Simulation summary

compound; symmetry; case; method; remark; result
Nb8Mn5Fe3; Pm-3m; -; BLYP; doubtful: it includes the strain energy of another functional's geometry; energy of mixing ΔE_mix (reference states: NbMn and NbFe, both in space group Pm-3m) 11.00 meV/atom
Au5Cu; -; (010)-oriented slab, about 8 Å thick ({11-20} on the underlying hexagonal axes), with Ag for the outermost Au; HISS; -; WF 4.12 eV
Ti2Nb3N5; C2/m; (001) surface, 14.5 Å film; DFT-HSE06; -; electronic density of states near the Fermi level (within about 0.2 eV) 0.301 states/eV per atom
Hf2SnS3Se3; P3m1; In substituting for Sn, 1 in 4; rVV10; -; "theoretical largest gap near E_F 0.397 eV; theoretical electronic gap between occupied and empty levels 0.000 eV"
InGa7Te4S4; P3m1; I substituting for Te (site 2 of 4), 1 in 12; DFT (LDA); -; theoretical electronic gap between occupied and empty levels 0.000 eV
Nb2TaMo5W; Cm; -; DFT-r2SCAN; -; atomic volume 16.3 Å^3/atom
InGa5P6; P2; neutral indium antisite on the gallium site (site 1 of 3), 24-atom cell; M05; -; "theoretical largest gap near E_F 2.921 eV; theoretical electronic gap between occupied and empty levels 2.921 eV"
ordered ZrSe0.75Te1.25; Pm; two-dimensional structure, 1 layer; r2SCAN+D3(BJ); -; "average nearest-neighbor distance 2.777 angstrom; out-of-plane distance between the outermost atoms 3.693 angstrom; lattice parameter a 3.919 angstrom; b-axis lattice constant 13.58 angstrom"
Ba2CoSi2O7; P-42_1m; copper substitutional on cobalt, 1 in 4; LDA+U; -; "total spin magnetic moment of the cell 10 μB; maximum atom-resolved spin moment 2.711 μB"
LiYBr4; P2/m; -; PET-MAD-S 1.6+D3(BJ) (machine-learned potential); -; atomic volume 28.9 Å^3/atom
RhCu2Al4; Cmmm; neutral copper antisite on the rhodium site, 42-atom cell; rev-vdW-DF2; -; electronic density of states near the Fermi level (within about 0.4 eV) 0.223 states/eV per atom
MgNiO2; Pmmm; manganese substitutional on nickel, 1 in 8; DFT-r2SCAN; -; "lattice parameter a 2.966 angstrom; b-axis lattice constant 2.967 angstrom; c-axis length 4.188 angstrom; average bond length at the dopant site (6 nearest neighbors) 2.127 angstrom; relative variation of the volume per atom 1.215 %"